formula	method	remark	result
indium hafnium tin oxide glass (In$_{0.61}$Hf$_{0.29}$Sn$_{0.1}$O$_{1.695}$)	r²SCAN	a learned potential made the glass	DC dielectric constant 17.0
Se-Te-Ge glass (33 at.% Te and 28 at.% Ge, balance Se)	r²SCAN	a learned potential made the glass	DC dielectric constant 14.1
Se-Si glass (45 at.% Si, balance Se)	r²SCAN+rVV10	a learned potential made the glass	mass density ρ$_m$ 3.174 g/cm^3; elastic modulus 23.5 GPa; mean number of nearest neighbours 2.90; mean bond length ⟨d⟩ 2.312 Å; formation energy -0.287 eV per atom
indium magnesium aluminum oxide glass (In$_{0.57}$Mg$_{0.3}$Al$_{0.13}$O$_{1.35}$)	r²SCAN+rVV10	a learned potential made the glass	mass density ρ$_m$ 5.515 g/cm^3; elastic modulus 118 GPa; cation coordination number (mean) 5.17; mean bond length ⟨d⟩ 2.083 Å; formation energy -2.25 eV per atom
indium magnesium oxide glass (In$_{0.75}$Mg$_{0.25}$O$_{1.375}$)	r²SCAN+rVV10	a learned potential made the glass	mass density ρ$_m$ 6.176 g/cm^3; elastic modulus 112 GPa; cation coordination number (mean) 5.35; mean bond length ⟨d⟩ 2.128 Å; formation energy -2.00 eV per atom
silicon boron zirconium oxide glass (Si$_{0.62}$B$_{0.23}$Zr$_{0.15}$O$_{1.885}$)	r²SCAN	a learned potential made the glass	DC dielectric constant 5.39
Si:H glass (36 at.% H, mass density 1.818 g cm⁻³)	r²SCAN+rVV10	a learned potential made the glass	elastic modulus 57.4 GPa; mean number of nearest neighbours 3.99; mean bond length ⟨d⟩ 2.353 Å; formation energy 0.173 eV per atom; pressure 0.090 GPa
Ge-S-As-Te glass (27 at.% S, 22 at.% As and 9 at.% Te, balance Ge)	r²SCAN	a learned potential made the glass	DC dielectric constant 17.9
Se-Ge-Sb-As glass (18 at.% Ge, 12 at.% Sb and 8 at.% As, balance Se)	r²SCAN+rVV10	a learned potential made the glass	mass density ρ$_m$ 4.463 g/cm^3; elastic modulus 14.6 GPa; mean number of nearest neighbours 2.59; mean bond length ⟨d⟩ 2.464 Å; formation energy -0.173 eV per atom
Te-Ga-Ge glass (11 at.% Ga and 8 at.% Ge, balance Te)	r²SCAN+D3	a learned potential made the glass	formation energy -0.00946 eV per atom
Se-Ge-Sb glass (31 at.% Ge and 13 at.% Sb, balance Se)	r²SCAN	a learned potential made the glass	DC dielectric constant 18.0
Si$_{0.35}$B$_{0.575}$N$_{0.075}$:H glass (20 at.% H, mass density 1.614 g cm⁻³)	r²SCAN with HSE06's shift	a learned potential made the glass; this method failed a lab check: refractive index	refractive index at 633 nm 2.671
Si$_{24}$Mg$_{21.3}$O$_{25.7}$N$_{29}$ glass	r²SCAN+rVV10	a learned potential made the glass	mass density ρ$_m$ 2.923 g/cm^3; elastic modulus 154 GPa; cation coordination number (mean) 4.30; mean bond length ⟨d⟩ 1.896 Å; formation energy -1.96 eV per atom
amorphous La71Al20Si9 oxide	r²SCAN+rVV10	a learned potential made the glass	mass density ρ$_m$ 5.535 g/cm^3; elastic modulus 89.1 GPa; cation coordination number (mean) 5.97; mean bond length ⟨d⟩ 2.329 Å; formation energy -3.58 eV per atom
amorphous Si51Al31Zr18 oxynitride with 38% N	r²SCAN with HSE06's shift	a learned potential made the glass	calculated Tauc gap 3.85 eV; refractive index at 633 nm 1.889
Si$_{30.4}$Y$_{7.1}$Ca$_2$O$_{34.5}$N$_{26}$ glass	r²SCAN	a learned potential made the glass	DC dielectric constant 8.51
silicon aluminum yttrium oxide glass (Si$_{0.52}$Al$_{0.3}$Y$_{0.18}$O$_{1.76}$)	r²SCAN	a learned potential made the glass	calculated band gap (tail states included) 4.68 eV
titanium niobium tantalum oxide glass (Ti$_{0.63}$Nb$_{0.3}$Ta$_{0.07}$O$_{2.185}$)	r²SCAN	a learned potential made the glass	DC dielectric constant 28.6
silicon lanthanum magnesium oxide glass (Si$_{0.57}$La$_{0.37}$Mg$_{0.06}$O$_{1.755}$)	r²SCAN with HSE06's shift	a learned potential made the glass	refractive index at 633 nm 1.741
Co-B-Ta-Ni glass (25 at.% B, 19 at.% Ta and 18 at.% Ni, balance Co)	r²SCAN	a learned potential made the glass	mass density ρ$_m$ 10.87 g/cm^3; mean number of nearest neighbours 11.8; mean bond length ⟨d⟩ 2.461 Å; formation energy -0.138 eV per atom
silicon boron germanium magnesium oxide glass (Si$_{0.52}$B$_{0.28}$Ge$_{0.1}$Mg$_{0.1}$O$_{1.76}$)	r²SCAN with HSE06's shift	a learned potential made the glass	calculated Tauc gap 6.19 eV; refractive index at 633 nm 1.485
Si$_{35}$Ti$_{2.2}$O$_{39.6}$N$_{23.2}$ glass	r²SCAN	a learned potential made the glass	formation energy -2.135 eV per atom
tantalum zirconium lead oxide glass (Ta$_{0.44}$Zr$_{0.37}$Pb$_{0.19}$O$_{2.03}$)	r²SCAN with HSE06's shift	a learned potential made the glass	calculated Tauc gap 4.31 eV; refractive index at 633 nm 2.186
amorphous Si68H20N12 at 2.341 g/cm³	r²SCAN with HSE06's shift	a learned potential made the glass; this method failed a lab check: refractive index	refractive index at 633 nm 3.730
hafnium aluminum zirconium lutetium oxide glass (Hf$_{0.38}$Al$_{0.29}$Zr$_{0.25}$Lu$_{0.08}$O$_{1.815}$)	r²SCAN	a learned potential made the glass	DC dielectric constant 18.0
HZO glass (Hf:Zr = 61:39)	r²SCAN	a learned potential made the glass	DC dielectric constant 20.6
amorphous Al49La36Ta15 oxide	r²SCAN+rVV10	a learned potential made the glass	mass density ρ$_m$ 5.440 g/cm^3; elastic modulus 102 GPa; cation coordination number (mean) 5.68; mean bond length ⟨d⟩ 2.160 Å; formation energy -3.42 eV per atom
aluminum zirconium silicon hafnium oxide glass (Al$_{0.55}$Zr$_{0.24}$Si$_{0.16}$Hf$_{0.05}$O$_{1.725}$)	r²SCAN	a learned potential made the glass	DC dielectric constant 11.0
amorphous In53Ga47 oxide	r²SCAN+rVV10	a learned potential made the glass	mass density ρ$_m$ 6.203 g/cm^3; elastic modulus 115 GPa; cation coordination number (mean) 5.22; mean bond length ⟨d⟩ 2.053 Å; formation energy -1.89 eV per atom
Hf$_{19.3}$Ba$_{9.3}$Si$_7$Zr$_{3.1}$O$_{47.8}$N$_{13.5}$ glass	r²SCAN	a learned potential made the glass	DC dielectric constant 15.9
IGZO glass (Ga:In:Zn = 45:45:10)	r²SCAN	a learned potential made the glass	DC dielectric constant 14.9
Co-Fe-B-W glass (38 at.% Fe, 13 at.% B and 10 at.% W, balance Co)	r²SCAN	a learned potential made the glass	mass density ρ$_m$ 9.584 g/cm^3; mean number of nearest neighbours 12.4; mean bond length ⟨d⟩ 2.514 Å; formation energy 0.111 eV per atom